Calculated properties

monoclinic HfO2 (P21/c), Ca on Hf's site next to Si on Hf's site by HSE06 (remark: some electrons of Ca_Hf–Si_Hf(-4) may be the host's own; Ca_Hf–Si_Hf(-4) may not be converged; some electrons of Si_Hf(-2) may be the host's own) => complex binding energy (energy cost of separating the pair) for Ca(Hf)′′ + Si(Hf)′′ ⇌ (Ca(Hf)–Si(Hf))′′′′ -0.35 eV